First-principles data

At the PET-OMat-S (machine-learned potential) level, neutral I on the Na site (I_Na) in NaIn2GaI4 (space group P2/m) (32-atom supercell, referenced to the pure elements) shows a formation energy of 2.86 eV.
At the DFT-HSE06 level, neutral Ni on the As site (Ni_As) in Zr2NiAsP (space group P63/mmc) (30-atom supercell, referenced to the pure elements) (remark: doubtful: it includes the strain energy of another functional's geometry) shows a formation energy of 3.28 eV.
At the PET-OMat-S (machine-learned potential) level, a neutral Sn vacancy in Cu2ZnSnS4 (space group P-42m) (32-atom cell, from the pure elements) shows a formation energy of 3.18 eV.
According to DFT-r2SCAN, a neutral Pd vacancy (site 1 of 5) in MnPd14Ag (space group P4/mmm) (32-atom cell, from the pure elements) has a formation energy of 1.34 eV.